First-principles data

When the reaction O-H* + GaMe3 → O-GaMe2* + CH4 (GaMe3 = trimethylgallium) on amorphous Al2O3 surface with an OH density of 7.2 nm⁻² (1.11 nm² cell, gas at 10 Pa) is calculated with transition-state theory on optB88-vdW//r2SCAN+rVV10 (remark: r2SCAN+rVV10 missed its lab check on sticking probabilities; one patch of a glass that a learned potential made; the slab has a lower form), the base-10 logarithm of the reverse rate coefficient in s⁻¹ at 250 °C is -4.3 and the log10 of the reactive sticking probability at 250 °C is 0.0.

We ran transition-state theory on HSE06-D3(BJ)//r2SCAN+rVV10 on the reaction O-H* + Ti(NMe2)4 → O-Ti(NMe2)3* + HNMe2 (Ti(NMe2)4 = tetrakis(dimethylamido)titanium) on amorphous HfO2 surface with an OH density of 6.7 nm⁻² (1.19 nm² cell, gas at 10 Pa) (remark: r2SCAN+rVV10 missed its lab check on sticking probabilities; one patch of a glass that a learned potential made; other bonds change too) and found that its base-10 logarithm of the reverse rate coefficient in s⁻¹ at 250 °C is 6.6 and its log10 of the reactive sticking probability at 250 °C is 0.0.